Calculations on the reaction Si-O-H* + GaMe3 → Si-O-GaMe2* + CH4 (next cycle's ligand exchange; following O-H* + SiCl4 → O-SiCl3* + HCl and then O-SiCl3* + H2O → O-SiCl2(OH)* + HCl and then O-SiCl2(OH)* + H2O → O-SiCl(OH)2* + HCl and then O-SiCl(OH)2* + H2O → O-Si(OH)3* + HCl; the grafted Si is bonded to one O of the surface) on (101)-oriented alpha-cristobalite SiO2 with a silanol number of 4.9 OH/nm2 (all single silanols) (periodic cell with a 1.63 nm² cross section) with transition-state theory on rev-vdW-DF2//r2SCAN+rVV10 (remark: r2SCAN+rVV10 missed its lab check on barriers) yield a decadic logarithm of the rate of passage over the barrier (s⁻¹ per empty site) starting from gas at 1 Torr and 100 °C of 0.9, a decadic logarithm of the rate of passage over the barrier (s⁻¹ per empty site) starting from gas at 1 Torr and 200 °C of 0.8, a decadic logarithm of the rate of passage over the barrier (s⁻¹ per empty site) starting from gas at 1 Torr and 300 °C of 0.8, a decadic logarithm of the rate of passage over the barrier (s⁻¹ per empty site) starting from gas at 1 Torr and 400 °C of 0.8, a log10(kf/s⁻¹) at 100 °C starting from the adsorbed pre-reaction complex of 4.9 and a log10(kf/s⁻¹) at 200 °C starting from the adsorbed pre-reaction complex of 6.6.

Calculations on the etch step Br2(g) → Br (on 1 O) + Br (on 1 Ti) (Br2 breaking its Br-Br bond) on bare tetragonal SrTiO3(001), TiO2-ended (1.21 nm² cell) with r2SCAN+rVV10 yield a r‡(Br-Br), bond cleaved in the reaction of 2.45 angstrom and a minimum possible magnitude of the TS imaginary frequency of 18 cm^-1.